Calculated properties

- InAs (space group F-43m) doped with 5.6×10²⁰ cm⁻³ Ti occupying 3.12% of the In sublattice, periodic neutral dopants, r2SCAN+rVV10 lattice of the undoped material, dopant site symmetry -42m, SOC not included: LAK on r2SCAN geometries (remark: not checked against measurements; another form is close in energy, and other methods may prefer it) shift of the valence band edge on doping (aligned at the host's cores) -0.089 eV, spectral weight kept by the valence band edge 90 %, share of the valence band edge on Ti 3.6 %, spin splitting of the valence band edge (minority minus majority) 0.011 eV, shift of the conduction band edge on doping (aligned at the host's cores) 0.085 eV, spectral weight kept by the conduction band edge 96 %
- gaseous NiCl2(OH2), name: aquadichloronickel: G0W0@ωB97X-D3(BJ)//ωB97X-D3(BJ) (remark: not checked against measurements) binding energy of occupied level 7 (counted from the highest, with levels of like energy grouped) 11.5 eV, binding energy of occupied level 8 (counted from the highest, with levels of like energy grouped) 11.8 eV, binding energy of occupied level 9 (counted from the highest, with levels of like energy grouped) 12.0 eV, binding energy of occupied level 10 (counted from the highest, with levels of like energy grouped) 12.1 eV, binding energy of occupied level 11 (counted from the highest, with levels of like energy grouped) 12.2 eV, binding energy of occupied level 12 (counted from the highest, with levels of like energy grouped) 12.4 eV
- single-layer h-BN, reaction ZnEt2 → ZnEt* + Et* (dissociative adsorption), 1.35 nm² supercell: HSE06-D3(BJ)//r2SCAN+rVV10 (remark: r2SCAN+rVV10 missed its lab check on barriers) activation barrier (from the adsorbed state) 1.47 eV, transition-state energy (relative to the separated reactants) 0.95 eV, reverse barrier 0.09 eV, overall barrier (largest rise from any state to a later one) 1.47 eV
- AsH3 on a fluorinated monoclinic HfO2(001) slab with 7.6 F in bridging sites per nm², coverage 0.95 × 10¹⁴ cm⁻², molecular state: RPBE-D3//r2SCAN+rVV10 (remark: not checked against measurements; one of several forms of this termination; the surface is metastable, as it has a lower form) adsorption energy (negative if bound) -0.59 eV
- gas-phase protolysis SiH(N(CH3)2)3 + HCl → SiCl(N(CH3)2)3 + H2: ωB97M-V//ωB97X-D3(BJ) Eckart tunneling factor at the highest transition state (100 °C) 1.2, Eckart tunneling factor at the highest transition state (200 °C) 1.1, Eckart tunneling factor at the highest transition state (300 °C) 1.1, Eckart tunneling factor at the highest transition state (400 °C) 1
- gaseous SiH2(NMe2), name: (dimethylamido)dihydridosilicon: binary-encounter-Bethe (BEB) theory on G0W0 levels//ωB97X-D3(BJ) (remark: not checked against measurements) electron energy at the peak of the ionization cross section 68 eV
- wurtzite ZnO (space group P63mc), Cu on Zn's site next to Na on Zn's site, charge -1, spin 1/2, about Cs symmetry, nucleus: Na with 4 O at 2.18 to 2.22 Å, part of the defect, 3.11 Å from the atom with the most spin: PBEsol on HSE06 geometries (remark: the isotropic part lacks core polarization) isotropic ²³Na hyperfine coupling a 0.23 MHz, axial ²³Na hyperfine coupling b (A∥ = a + 2b) 0.88 MHz
- TiAl (space group P4/mmm), substrate-free layer, 1.39 nm thick, parallel to the (111) plane, 6 atomic monolayers, 4-atom cell indexing: RPBE on rescaled r2SCAN geometries (remark: a lower magnetic state may have been missed) density of states at the Fermi level 0.767 states/(eV atom)
- H2O* → OH* + H* on Mo(110) precovered with 2.9 (CH3)3CN/nm², surface cell area 1.75 nm²: RPBE//rev-vdW-DF2 (remark: not checked against measurements) reaction energy (each species adsorbed separately) -1.33 eV
- polar orthorhombic (Pca21) ZrO2 with Er on 6.25% of the cation sites and compensating vacancies on 1.56% of the O sites, uniform cation-plane-crossing switching path through Pbcm (oxygen crosses), (111) film, ε_biax = 0%, one quasirandom Zr30Er2O63 cell: r2SCAN+rVV10 (remark: not checked against measurements) switching barrier 135.3 meV per formula unit, energy of the reversed state relative to the start, with the dopants left in place 2.3 meV per formula unit, spontaneous polarization (half the charge switched along c) 66.4 μC/cm², spontaneous polarization (normal to the film) 38.7 μC/cm²
- dried a-SiO2 with strained, exposed Si atoms and 1.4 free OH groups per nm², surface Si atom (bonded to 4 O, and to 2 N of the adsorbate; 1.2 Å below the adsorbate-free surface's top heavy atom) beside intact adsorbed Ta(NMe2)5, at a coverage of 0.69/nm²: r2SCAN ΔSCF on r2SCAN+rVV10 geometries (remark: its lab check passed, but had no case like this; one small patch, and a learned potential made the glass; the surface is metastable, as it has a lower form; at best metastable, as a reacted form is lower) core-level Si 2p3/2 binding energy (from the vacuum level of the adsorbate-free surface, calibrated to one measured line) 108.62 eV, core-level Si 2p3/2 binding-energy shift (relative to the substrate's own line) -0.19 eV, initial-state part of the Si 2p3/2 shift (relative to the substrate's own line) 0.60 eV, final-state (screening) part of the Si 2p3/2 shift (relative to the substrate's own line) -0.79 eV
- 3C-GaP, arsenic interstitial defect (As_i), defect charge -1, concentration 1e20 cm⁻³, carrier-phonon scattering not included: r2SCAN + T-matrix and Boltzmann transport (remark: this method missed its lab check on dopants that give free carriers; the defect's scattering is probably a little low) lattice thermal conductivity at 300 K (with only the defect's force-constant change, as if it had no mass) 24.8 W/(m K)
- dissociation of adsorbed Al(CH3CH(CH2)CH3)2(Cp) into Al(CH3CH(CH2)CH3)(Cp) and CH3CH(CH2)CH3, both adsorbed, on Al-terminated Ni2Al3(10-11): harmonic transition-state theory on optB88-vdW//rev-vdW-DF2 (remark: the same calculation in rev-vdW-DF2 missed its lab check on barriers) log10 of the backward rate constant in s⁻¹ (300 °C, per site at unit coverages) 4.6, log10 of the reaction probability per collision from the gas (300 °C) 0.0
- silicon (100) surface in the 2×1 reconstruction with one hydrogen atom at each end of every dimer, etch step (*Si)2(*SiH)Si• + CH2F2(g) → (*Si)2(*SiH)SiF + CH2F(g) (the dangling bond taking F from CH2F2), 1.18 nm² surface cell: r2SCAN+rVV10 length of the new Si-F bond in the product 1.62 Å
- amorphous In-Zn-O with In:Zn = 1:5, Zn atom (bonded to 4 O; 3.19 Å from the defect) at an O vacancy (charge +2; the missing O was bonded to 3 In and 1 Zn; nearest metals In at 2.3 Å, In at 2.4 Å, In at 2.7 Å, Zn at 2.8 Å and Zn at 3.2 Å): r2SCAN meta-GGA (remark: such values missed their lab check; a learned potential made the glass) quadrupole coupling C_Q of ⁶⁷Zn 24.2 MHz, field-gradient asymmetry η 0.32
- bare W(110), one impact of a neutral 50 eV Ar atom, incident at 30° from the normal, on a line that passes 0.55 Å from W at the top and 0.63 Å from W 2.1 Å below the top, slab at 0 K, at the moment of the greatest force on the projectile: r2SCAN meta-GGA (remark: not checked against measurements; one trajectory, not a mean) potential energy (relative to the slab at rest and the projectile far away) 34.75 eV
- the reaction Si2H6* → SiH3SiH2* + H* on Ni/Si-terminated NiSi(111) precovered with 2.6 PF3 per nm², 1.16 nm² cell: r2SCAN+rVV10//rev-vdW-DF2 (remark: the same calculation in rev-vdW-DF2 missed its lab check on clean surfaces' barriers; the layer rearranges into a higher form than its reference, and a lower one may exist) activation barrier from the adsorbed reactant 0.20 eV, reverse activation barrier from the separately adsorbed products 1.73 eV
- amorphous multicomponent oxide with In, Ga and Zn cations in a mole ratio of 1:4:1, O atom (bonded to 1 In and 2 Ga; to 3 Ga without the defect; 3.50 Å from the defect) at interstitial H (charge +1; as a hydroxyl; nearest metals Ga at 2.4 Å, Ga at 2.6 Å, In at 2.6 Å, Zn at 2.8 Å and In at 3.3 Å): r2SCAN meta-GGA (remark: not checked against measurements; a learned potential made the glass; includes a lasting rearrangement of the glass; without the cell's charged background, about 0.2 eV higher per unit of positive charge; with the core hole its sign may differ) initial-state O 1s binding-energy shift (relative to its element's mean in the defect-free film) -0.40 eV, initial-state O 1s binding-energy shift (relative to the same atom without the defect) 0.11 eV
- amorphous In-Ga-O with In:Ga = 1:1, O atom (bonded to 2 In and 1 Ga; 2.28 Å from the defect) at an O vacancy (charge +2; the missing O was bonded to 4 In; nearest metals In at 2.1 Å, In at 2.2 Å, In at 2.2 Å, In at 2.2 Å and Ga at 3.4 Å): LAK on r2SCAN geometries (remark: such values missed their lab check; a learned potential made the glass) quadrupole coupling C_Q of ¹⁷O 6.14 MHz
- AlAs (space group F-43m), oxygen on the arsenic sublattice at the Al-core 90° Shockley partial dislocation, Burgers vector 1/6⟨112⟩, line along ⟨110⟩, glide plane (111), core structure: glide set, with the double-period reconstruction, one defect per 16.1 Å of line: r2SCAN meta-GGA distance from O to its nearest atom (at the core, charge +1) 1.88 Å, Löwdin charge of O (at the core, charge +1) -0.81 e, distance of its best site from the core's centre (charge +1) 1.0 Å, excess Voronoi volume of its best site in the clean core (charge +1) 1.4 %
- reaction Ti(CH3)Cl* → Ti(CH3)* + Cl* on Al-terminated Al3Ti(110) precovered with 5.7 Al(CH3) per nm², surface cell area 1.4 nm²: harmonic transition-state theory on RPBE//rev-vdW-DF2 (remark: the layer has a lower arrangement that the search missed; the barrier may be too high, as the path starts above the reactants' lowest state; the layer rearranges into a higher form than its reference, and a lower one may exist; the search may have missed a lower arrangement of the layer) log10 of the forward rate constant in s⁻¹ (200 °C) 0.4, log10 of the forward rate constant in s⁻¹ (300 °C) 2.5, log10 of the forward rate constant in s⁻¹ (400 °C) 4.0
- β-ZrF4(100) with one added ZrF4 unit, reaction Zr* + 4 F* + 2 Si(CH3)3(OCH3)(g) → ZrF2(OCH3)2(g) + 2 SiF(CH3)3(g) at the added Zr atom (originally bonded to 6 F), 1.54 nm² cell: rev-vdW-DF2//r2SCAN+rVV10 (remark: r2SCAN+rVV10 missed its lab check on which materials etch) overall reaction energy per atom removed 1.10 eV
- MoP (space group P-6m2), vacancy-mediated scandium diffusion, replacing molybdenum, with a molybdenum-site vacancy as its partner: r2SCAN meta-GGA (remark: not checked against measurements; a structure wasn't relaxed in its final electronic state) solute-vacancy binding energy (positive if they attract) 0.11 eV
- AlN(0001), with OH on three in four of the top Al atoms and H2O on the rest, etch step *Al + *OH + HCl(g) + H2O(g) → *Al-Cl + H2O(g) + H2O(g) (HCl turning OH into H2O, with H2O as the proton's relay), 1.00 nm² cell: HSE06-D3(BJ)//r2SCAN+rVV10 (remark: not checked against measurements; the polar slab has an unscreened field; the surface is metastable, as it has a lower form) co-adsorption energy of both molecules before reaction (negative if bound) -0.98 eV
- amorphous In-Zn-O with In:Zn = 1:2, O atom (bonded to 1 In and 3 Zn; 3.70 Å from the defect) at interstitial H (charge +1; as a hydroxyl; nearest metals Zn at 2.2 Å, In at 2.5 Å, In at 2.7 Å, Zn at 2.8 Å and Zn at 2.9 Å): r2SCAN meta-GGA (remark: not checked against measurements; a learned potential made the glass; without the cell's charged background, about 0.2 eV higher per unit of positive charge; with the core hole its sign may differ) initial-state O 1s binding-energy shift (relative to its element's mean in the defect-free film) 0.06 eV, initial-state O 1s binding-energy shift (relative to the same atom without the defect) -0.04 eV
- Al–ligand bond scission in Al(N(CH3)2)Cl* yielding AlCl* and N(CH3)2* on the Al/Ru-terminated (110) surface of RuAl: harmonic transition-state theory on r2SCAN+rVV10//rev-vdW-DF2 (remark: the same calculation in rev-vdW-DF2 missed its lab check on barriers; the slab's lower magnetic state isn't used) log10 of the forward rate constant in s⁻¹ (200 °C) 7.8, log10 of the forward rate constant in s⁻¹ (300 °C) 8.6, log10 of the forward rate constant in s⁻¹ (400 °C) 9.1, log10 of the backward rate constant in s⁻¹ (300 °C, per site at unit coverages) 10.8
- the reaction SiH3Cl* → SiH3* + Cl* on Ru/Si-terminated CsCl-type RuSi(110) precovered with 3.1 PF3 per nm², 0.97 nm² cell: harmonic transition-state theory on optB88-vdW//rev-vdW-DF2 (remark: the same calculation in rev-vdW-DF2 missed its lab check on clean surfaces' barriers; the barrier may be too high, as the path starts above the reactants' lowest state) log10 of the backward rate constant in s⁻¹ (300 °C, per site at unit coverages) 7.7, log10 of the reaction probability per collision from the gas (300 °C, if the layer doesn't block it) -0.3
- Ni substituting for Si at the coincidence interface of tetragonal MoSi2(110) with Ti-terminated TiN(111), 1 solute per 0.71 nm², 4:9 surface unit cell match, twist angle 0.1°, TiN strain 0.9% and 0.6%: RPBE (remark: the same calculation in r2SCAN missed its lab check; an idealized interface, with no sites tried inside the TiN; the conductor would break within itself first) Rice-Wang change in the work of separation per solute atom (negative if embrittling) (solute on the MoSi2 fracture surface) -0.66 eV
- diffusion of the pair of substitutional Cl and a vacancy on Al sites along the coincidence interface of Al3Sc(111) with O-terminated α-quartz SiO2(0001), surface cell ratio 3:4, misorientation 30°, ε1 = 1.7% and ε2 = 1.7% in SiO2: DFT (PBEsol) (remark: the same calculation in r2SCAN missed its lab check; an idealized interface; a lower structure may exist) migration barrier (along [10-1]) 2.69 eV, migration barrier (along [-12-1]) 2.69 eV, migration barrier in the easiest direction minus the bulk's 1.18 eV, migration barrier in the easiest direction minus the bulk's, plus the segregation energy -3.07 eV
- SiH3CH3* → CH3* + SiH3* on tetragonal MoSi2(112) (Si-terminated) with 2.4 (CH3)3CN/nm² preadsorbed, surface cell area 1.65 nm²: RPBE//rev-vdW-DF2 (remark: a structure isn't fully relaxed; the barrier may be too low, as DFT didn't follow the whole path) reverse activation barrier from the separately adsorbed products 1.87 eV, energy of the transition state relative to the gas-phase reactant 2.37 eV
- 4H-SiC, magnesium–sulfur defect pair (Mg_Si–S_C), 4H polytype, charge 0, C3v symmetry, local vibrational mode: the 3rd highest of 3, mostly of atoms other than the defect's Mg, in a phonon gap: PBEsol at r2SCAN's lattice (remark: its lab check passed, but had no case like this) harmonic wavenumber 682 cm-1
- amorphous In-Ga-O with In:Ga = 1:2, O atom (bonded to 2 In and 1 Ga; 3.09 Å from the defect) at interstitial H (charge -1; as a hydroxyl; nearest metals Ga at 2.4 Å, In at 2.8 Å, Ga at 2.9 Å, Ga at 3.1 Å and Ga at 3.4 Å): r2SCAN meta-GGA (remark: not checked against measurements; a learned potential made the glass; metals trap two of the electrons, and in HSE06 such forms are almost never as stable as charge +1; without the cell's charged background, about 0.2 eV higher per unit of positive charge; with the core hole its sign may differ) initial-state O 1s binding-energy shift (relative to its element's mean in the defect-free film) 0.21 eV, initial-state O 1s binding-energy shift (relative to the same atom without the defect) -0.03 eV